Calculated properties

According to PBE+D3(BJ), In2PAs (I-42d) has an electron band mass of 0.02 m0.

At the r²SCAN+D3(BJ) level, orthorhombic Al3GaSbAs3 (Amm2, orthorhombic) shows an electron band mass of 0.09 m0.

At the DFT-LDA level, orthorhombic ZnCdMgS3 (C2221, orthorhombic) shows an electron band mass of 0.17 m0.

At the GGA-PBE level, monoclinic ordered AlP0.875Sb0.125 (Cm, monoclinic) (remark: doubtful) shows an electron band mass of 0.40 m0.

According to vdW-DF-C09, rhombohedral Pb5SSe2Te2 (R3m, rhombohedral) has an electron band mass of 0.12 m0.

According to BLYP, orthorhombic Al3AsN2 (Cmc21, orthorhombic) has an electron band mass of 0.35 m0.

At the GGA-PBE level, Sc2AlInO6 (Cm) shows an electron band mass of 0.57 m0.

According to GGA-PBEsol, Cs2SnBrCl5 (I4mm) has an electron band mass of 0.50 m0.

According to PW91, hexagonal ordered InSe0.5S0.5 (P63mc, hexagonal) has an electron band mass of 0.10 m0.

At the WC level, a 2D form of ordered MoS1.5Te0.5 shows an electron band mass of 0.49 m0.

According to vdW-DF2, a sheet of epsilon-InSe (P-6m2) (3 layers) has an electron band mass of 0.14 m0.

According to PBE+D3(BJ), Bi3SbS4Br4 (Pm) has an electron band mass of 0.39 m0.